r²SCAN gives Ni₃N₄ (Fd3̄m) a formation energy of 0.54 eV atom⁻¹. GGA-PBE predicts that MoZrO₅ (Pm) (-1% biaxial strain in the (010) plane) has a computed lowest direct band-gap energy E_dir of 0.889 eV. GGA-PBEsol gives TiVMn2B2 (Fmm2) a lattice parameter a of 4.335 angstrom, a length of lattice vector b of 7.509 angstrom, a c lattice constant of 7.151 angstrom, a density of 6.571 g/cm^3, a mean NN distance of 2.191 angstrom and a minimum first-shell distance around V of 2.234 angstrom. When unstrained GeO2 (rutile, P42/mnm) is measured, the band gap is 4.68 eV. GGA-PBEsol predicts that alpha-cristobalite GeO2 (P41212) (+2.4% biaxial strain in the (001) plane, other dimensions held) has a computed E_g of 3.36 eV.